Calculated properties

AlCo2La2As (P4mm) by PBE => average volume per atom 21.1 Å3/atom
ordered Ga0.875Al0.125Sb (P3m1) by PET-OMAD-S (machine-learned potential) => incompressibility 48 GPa
ZrCoN2Cl (F222) by PBEsol => heat of formation -0.53 eV per atom
titanium orthosilicate (TiSiO4) (Cmmm), biaxially strained by -1% in the (001) plane by MACE-MPA-0+D3(BJ) (machine-learned potential) (remark: without LO-TO splitting) => maximum zone-center phonon frequency (no LO-TO splitting) 872 cm^-1